r²SCAN run on orthorhombic ordered In0.4Al0.6N in Cmc21, no. 36 finished: ρ = 5.18 g/cm³, ΔE vs. competing phases = 21 meV atom⁻¹, atomization energy per atom = 4.95 eV atom⁻¹